Calculated properties

r²SCAN+rVV10 predicts that an N atom (in F2N; bonded to 2 F, and to C of the surface) of reacted NF3 (split into CH3F2N (with CH3 from the slab, with no bond to the surface) and F (on Si)) on amorphous SiO2 with 4.1 Si-CH3 per nm² (coverage 0.69 per nm²) (remark: one small patch, and a learned potential made the glass; other products may be lower) has a N–F bond length of 1.42 Å, a distance from adsorbate N to the bonded surface C atom of 1.46 Å and a height above the topmost non-hydrogen atom of the adsorbate-free surface of 1.7 Å.